Q: What does PBE give for NbTaY<sub>2</sub>O<sub>8</sub> in P2 (uniaxial [010] strain of -1.5%)?
A: The electron effective mass m* is 3.81 mₑ.

Task: estimate the PBEsol result for Lu<sub>2</sub>MgO<sub>4</sub> in I4/mmm.
Answer: electron effective mass m* 0.34 mₑ

Q: What does PBE give for MgSiO3 in C2/m (+2.25% uniaxial strain along [010])?
A: The electron effective mass m* is 0.43 mₑ.

Task: estimate the r2SCAN+rVV10 result for GaScO<sub>3</sub> in Pnma.
Answer: electron effective mass m* 0.73 mₑ

Task: estimate the PBE result for BST 50/50 in Cm (ε<sub>biax</sub> = +1.5% in the (001) plane).
Answer: electron effective mass m* 0.81 mₑ

Task: estimate the PBEsol result for Zr<sub>3</sub>HfO<sub>8</sub> in Cmmm (under 2 GPa).
Answer: electron effective mass m* 0.78 mₑ

Q: What does SCAN give for SnGe<sub>4</sub>SeTe<sub>4</sub> in Cm (ε<sub>biax</sub> = -2% in the (100) plane) (remark: doubtful: the gap is so narrow that the bands may be inverted)?
A: The electron effective mass m* is 0.20 mₑ.

Task: estimate the PBE result for YGaN2 in P-4m2 (+0.75% uniaxial strain along [001]).
Answer: electron effective mass m* 0.22 mₑ

Q: What does PBEsol give for ZnSrF<sub>4</sub> in Cmc2<sub>1</sub> (keeping the BaZnF<sub>4</sub> lattice)?
A: The electron effective mass m* is 0.52 mₑ.

Task: estimate the PBEsol result for ZnBeS<sub>2</sub> in P3m1 (remark: doubtful).
Answer: electron effective mass m* 0.24 mₑ

Q: What does revPBE give for TlO4Cl in F-43m (+0.75% biaxial strain in the (110) plane) (remark: doubtful)?
A: The electron effective mass m* is 0.83 mₑ.

Q: What does PBE+D3(BJ) give for aurous bromide in P4<sub>2</sub>/ncm (remark: doubtful)?
A: The electron effective mass m* is 0.72 mₑ.